Computed values

## orthorhombic IrNb8 (Fmmm)
r2SCAN results
unscreened free-electron (Drude) plasma energy: 5.66 eV
lowest plasmon frequency: 11.66 eV
−ε_1/ε_2 at 633 nm: 0.25
fraction of incident sunlight absorbed by an opaque specimen: 31 %
luminous transmittance T_lum for a 10 nm thin film: 14 %
width of the hyperbolic region: 0.00 eV

## rhombohedral AuCo2Ge4 (R-3m)
r2SCAN results
unscreened free-electron (Drude) plasma energy: 5.32 eV
minimum Drude plasma frequency over polarization directions: 3.05 eV
lowest plasmon frequency: 18.21 eV
fraction of incident sunlight absorbed by an opaque specimen: 43 %
luminous transmittance T_lum for a 10 nm thin film: 27 %
width of the hyperbolic region: 0.00 eV

## hexagonal AlPtO2 (P63/mmc)
r2SCAN results
unscreened free-electron (Drude) plasma energy: 4.85 eV
minimum Drude plasma frequency over polarization directions: 0.49 eV
lowest plasmon frequency: 5.35 eV
−ε_1/ε_2 at 633 nm: 0.06
fraction of incident sunlight absorbed by an opaque specimen: 53 %
luminous transmittance T_lum for a 10 nm thin film: 66 %

## rhombohedral CrW7 (R-3m)
r2SCAN results
unscreened free-electron (Drude) plasma energy: 6.44 eV
lowest plasmon frequency: 10.48 eV
fraction of incident sunlight absorbed by an opaque specimen: 38 %
luminous transmittance T_lum for a 10 nm thin film: 16 %
width of the hyperbolic region: 0.00 eV
interband ε_2 averaged over 800–2500 nm: 26

## orthorhombic MgLa2Si3 (Fmmm)
r2SCAN results
unscreened free-electron (Drude) plasma energy: 2.47 eV
minimum Drude plasma frequency over polarization directions: 2.18 eV
lowest plasmon frequency: 13.47 eV
fraction of incident sunlight absorbed by an opaque specimen: 47 %
luminous transmittance T_lum for a 10 nm thin film: 33 %
width of the hyperbolic region: 0.00 eV

## Heusler SnMnRh2
r2SCAN results
unscreened free-electron (Drude) plasma energy: 4.86 eV
lowest plasmon frequency: 6.14 eV
fraction of incident sunlight absorbed by an opaque specimen: 49 %
luminous transmittance T_lum for a 10 nm thin film: 31 %
interband ε_2 averaged over 800–2500 nm: 18

## tetragonal Rh2UB2C (I4/mmm)
r2SCAN results
unscreened free-electron (Drude) plasma energy: 2.98 eV
fraction of incident sunlight absorbed by an opaque specimen: 44 %
luminous transmittance T_lum for a 10 nm thin film: 20 %
interband ε_2 averaged over 800–2500 nm: 34

## orthorhombic InPtLa (Pnma)
r2SCAN results
unscreened free-electron (Drude) plasma energy: 2.99 eV
minimum Drude plasma frequency over polarization directions: 2.35 eV
lowest plasmon frequency: 12.44 eV
fraction of incident sunlight absorbed by an opaque specimen: 43 %
luminous transmittance T_lum for a 10 nm thin film: 28 %
width of the hyperbolic region: 0.00 eV